Calculated properties

bare monoclinic HfO2(-111), ordered monolayer of the thiol C6HF5S (R-SH → RS* + H*, R = pentafluorophenyl, H* on a surface anion), 3.44 molecules per nm², 3 per cell
functional: BEEF-vdW on rev-vdW-DF2 geometries
remark: not checked against measurements
reaction energy per molecule (from the uncoated surface and the gas, negative if favourable): -1.08 eV

bare anatase TiO2(101) slab, ordered monolayer of the sulfonic acid C6H6O3S (R-SO3H → RSO3* + H*, R = phenyl, H* on a surface anion), grafting density 2.58 molecules/nm², 1 per simulation cell
functional: r2SCAN+rVV10 on rev-vdW-DF2 geometries
remark: not checked against measurements
reaction energy per molecule (from the uncoated surface and the gas, negative if favourable): -2.25 eV

unmodified copper (100), ordered monolayer of the thiol C4H10S (R-SH → RS* + ½ H2, R = butyl), grafting density 5.26 molecules/nm², 2 per simulation cell
functional: optB88-vdW on rev-vdW-DF2 geometries
remark: not checked against measurements; without the metal adatoms that real thiolates bind
reaction energy per molecule (from the uncoated surface and the gas, negative if favourable): -1.74 eV

unmodified ruthenium (0001), ordered monolayer of the thiol C2H6S (R-SH → RS* + ½ H2, R = ethyl), grafting density 3.97 molecules/nm², 1 per simulation cell
functional: optB88-vdW on rev-vdW-DF2 geometries
remark: not checked against measurements
reaction energy per molecule (from the uncoated surface and the gas, negative if favourable): -2.21 eV

unmodified tantalum (110), ordered monolayer of the thiol C12H26S (R-SH → RS* + ½ H2, R = dodecyl), grafting density 3.72 molecules/nm², 2 per simulation cell
functional: optB88-vdW on rev-vdW-DF2 geometries
remark: not checked against measurements
reaction energy per molecule (from the uncoated surface and the gas, negative if favourable): -4.02 eV

bare Cu2O(111) surface, ordered monolayer of the sulfonic acid C8H18O3S (R-SO3H → RSO3* + H*, R = octyl, H* on a surface anion), grafting density 3.23 molecules/nm², 1 per simulation cell
functional: BEEF-vdW on rev-vdW-DF2 geometries
remark: not checked against measurements; a non-stoichiometric surface may be more stable; includes a rearrangement of the surface
reaction energy per molecule (from the uncoated surface and the gas, negative if favourable): -2.44 eV

unmodified tungsten (110), ordered monolayer of the sulfonic acid C4H10O3S (R-SO3H → RSO3* + ½ H2, R = butyl), grafting density 4.04 molecules/nm², 2 per simulation cell
functional: r2SCAN+rVV10 on rev-vdW-DF2 geometries
remark: not checked against measurements
reaction energy per molecule (from the uncoated surface and the gas, negative if favourable): -2.94 eV
work function of the uncoated surface: 5.02 eV

unmodified iridium (111), ordered monolayer of the thiol C18H38S (R-SH → RS* + ½ H2, R = octadecyl), grafting density 5.24 molecules/nm², 1 per simulation cell
functional: BEEF-vdW on rev-vdW-DF2 geometries
remark: not checked against measurements; a thicker slab probably binds a little more strongly
reaction energy per molecule (from the uncoated surface and the gas, negative if favourable): -2.49 eV

unmodified molybdenum (110), ordered monolayer of the phosphonic acid C8H19O3P (R-PO(OH)2 → RPO3H* + ½ H2, R = octyl), grafting density 4.77 molecules/nm², 1 per simulation cell
functional: rev-vdW-DF2
remark: not checked against measurements
reaction energy per molecule (from the uncoated surface and the gas, negative if favourable): -3.43 eV
reaction energy per area (from the uncoated surface and the gas, negative if favourable): -16.3 eV/nm²
work function of the uncoated surface: 4.83 eV

bare α-Al2O3(0001), ordered monolayer of the alcohol C10H5F17O (R-OH → RO* + H*, R = 1H,1H,2H,2H-perfluorodecyl, H* on a surface anion), 3.41 molecules per nm², 2 per cell
functional: rev-vdW-DF2
remark: not checked against measurements
reaction energy per molecule (from the uncoated surface and the gas, negative if favourable): -2.39 eV
reaction energy per area (from the uncoated surface and the gas, negative if favourable): -8.1 eV/nm²

α-quartz SiO2(0001) with a surface concentration of geminal silanols of 9.7 × 10¹⁴ cm⁻², ordered monolayer of the silanetriol C10H7F17O3Si (O-H* + R-Si(OH)3 → O-Si(OH)2R* + H2O, R = 1H,1H,2H,2H-perfluorodecyl), grafting density 2.44 molecules/nm², 1 per simulation cell
functional: r2SCAN+rVV10 on rev-vdW-DF2 geometries
remark: not checked against measurements; the silanes aren't cross-linked
reaction energy per molecule (from the uncoated surface and the gas, negative if favourable): -1.26 eV

unmodified gold (111), ordered monolayer of the phosphonic acid C12H27O3P (R-PO(OH)2 → RPO3* + H2, R = dodecyl), grafting density 3.43 molecules/nm², 1 per simulation cell
functional: rev-vdW-DF2
remark: not checked against measurements; without the herringbone reconstruction
reaction energy per molecule (from the uncoated surface and the gas, negative if favourable): 0.33 eV
reaction energy per area (from the uncoated surface and the gas, negative if favourable): 1.1 eV/nm²
work function of the uncoated surface: 5.47 eV

(001) face of bare monoclinic WO3, ordered monolayer of the phosphonic acid C2H7O3P (R-PO(OH)2 → RPO3H* + H*, R = ethyl, H* on a surface anion), grafting density 3.69 molecules/nm², 2 per simulation cell
functional: optB88-vdW on rev-vdW-DF2 geometries
remark: not checked against measurements; protons moved, so the layer isn't quite the equation's product
reaction energy per molecule (from the uncoated surface and the gas, negative if favourable): -2.31 eV

unmodified cobalt (0001), ordered monolayer of the alcohol C8H18O (R-OH → RO* + ½ H2, R = octyl), grafting density 4.76 molecules/nm², 1 per simulation cell
functional: optB88-vdW on rev-vdW-DF2 geometries
remark: not checked against measurements
reaction energy per molecule (from the uncoated surface and the gas, negative if favourable): -1.66 eV